Calculated properties

Si(100)-(2×1), with one NH2 and one H on each dimer, and every NH2 on the same side of the row, band of the scissor of NH2 bonded to Si (4 modes per cell) at the reacting site before the step N-H* + HfCl4 → N-HfCl3* + HCl, 1.2 nm² cell
functional: DFT (PBEsol)
remark: not checked against measurements; rough, from few k-points
infrared intensity (per cell, summed over both in-plane directions): 38 km/mol